Computed values

Task: estimate the PET-OMat-S (machine-learned potential) result for the samarium oxyfluoride(100) surface (#62) (slab thickness = 6.1 Å).
Answer: E_surf 1.05 J m-2

Task: estimate the rev-vdW-DF2 result for the TiRh2(100) surface (#65) (slab thickness = 7.6 Å) (remark: doubtful: it includes the strain energy of another functional's geometry).
Answer: E_surf 2.69 J m-2

Task: estimate the MACE-MPA-0 (machine-learned potential) result for the (010) surface of R-Nb2O5 (C2/m) (3.8 Å film).
Answer: E_surf 0.57 J m-2

Q: What does LDA give for the BaY2Ag3(110) surface (#123) (slab thickness = 10.5 Å) (remark: doubtful: it includes the strain energy of another functional's geometry)?
A: The E_surf is 1.04 J m-2.

Task: estimate the WC result for the WNi2(10-10) surface (#191) (slab thickness = 7.0 Å) (remark: doubtful: it includes the strain energy of another functional's geometry).
Answer: E_surf 3.03 J m-2

Q: What does HSE06 give for the MgMnBi2S4Br2(110) surface (#12) (slab thickness = 11.1 Å) (remark: not the ground state)?
A: The E_surf is 0.32 J m-2.

Task: estimate the PET-OMat-S (machine-learned potential) result for the RhPt(110) surface (#141) (slab thickness = 9.5 Å).
Answer: E_surf 2.17 J m-2

Task: estimate the HISS result for the (110) surface of Ta2W2VC5 (I4/mmm) (6.5 Å film) (remark: doubtful: it includes the strain energy of another functional's geometry).
Answer: E_surf 1.48 J m-2